First-principles data

GLLB-SC predicts that defect chalcopyrite CdAl2Te4 (space group I-4) (-1% uniaxial strain along [100]) has a theoretical E_g^dir of 2.731 eV.
DFT-PBEsol gives trigonal Al1 N2 Y1 (space group P3m1, trigonal) a reciprocal of the direction-averaged inverse hole effective mass of 1.924 m_0.
DFT-PBEsol gives orthorhombic C1 Ge1 Si1 Sn1 (space group Pmm2, orthorhombic) (pressure: 10 GPa) a cell length a of 3.072 Å, a lattice parameter b of 3.975 Å, a lattice constant c of 5.349 Å, a calculated density of 5.883 g cm⁻³, a ⟨d_NN⟩ of 2.055 Å and a minimum distance from C to its nearest neighbors of 1.846 Å.
HSEsol gives an ultrathin sheet of Mo1 Te2 an EA of 3.57 eV.
DFT (LDA) predicts that defect chalcopyrite ZnIn₂Te₄ ((001) biaxial strain, ε = -1%) has a lattice strain Δd/d_0 of the (001) planes of 1.006 %.
revPBE gives cubic B1 N1 (space group F-43m, cubic) a m_e* of 0.39 m_0.
DFT (LDA) gives tetragonal Co2 Ni1 Ti1 (space group P4/mmm, tetragonal) ((100) biaxial strain, ε = -1.6%) a DOS near E_F (about ±0.2 eV) of 1.192 states/eV per atom, an avg. Fermi velocity v_F of 2.167 10⁵ m/s, a degree of spin polarisation around E_F of -12.99 % and a largest single-site spin moment (m_max) of 0.571 μB.
DFT-PBEsol gives rhombohedral Ga1 In1 P1 Sb1 (space group R3m, rhombohedral) ((0001) biaxial strain, ε = -1.5%) a volume of 26.3 Å³/atom.
DFT-PBEsol gives trigonal ordered Ga₀.₇₅Al₀.₂₅N (space group P3m1, trigonal) (-1% axial strain in the [0001] direction) a volume of 11.5 Å³/atom.
PBE+D3(BJ) gives Janus PtSSe (space group P3m1) an avg. Fermi velocity v_F of 3.950 10⁵ m/s.
HSE03 gives monoclinic ordered Ge₀.₅Sn₂.₅N₄ (space group Pm, monoclinic) a theoretical E_g^dir of 1.089 eV.
DFT-r2SCAN gives trigonal ordered AlP₀.₅As₀.₅ (space group P3m1, trigonal) ((0001) biaxial strain, ε = +2%) a volume of 22.3 Å³/atom.